Simulation summary

DFT (r2SCAN) gives the Ti-O pair (Ti on Al's site and interstitial O) in Al [Fm-3m, #225] (108-site supercell) (remark: not checked against measurements; the interaction reaches far, so further shells and periodic images may matter; only an order of magnitude, with no vibrational entropy) a base-10 logarithm of the mass-action constant for pair formation at 100 °C (dilute solution, concentrations per host atom) of 2.4 and a base-10 logarithm of the mass-action constant for pair formation at 400 °C (dilute solution, concentrations per host atom) of 1.8. RPBE on rescaled r2SCAN geometries predicts that the Ag-N pair (Ag on Cu's site and interstitial N) in Cu [Fm-3m] (108-site supercell) (remark: not checked against measurements; only an order of magnitude, with no vibrational entropy) has a base-10 logarithm of the mass-action constant for pair formation at 100 °C (dilute solution, concentrations per host atom) of 2.1 and a base-10 logarithm of the mass-action constant for pair formation at 400 °C (dilute solution, concentrations per host atom) of 1.8.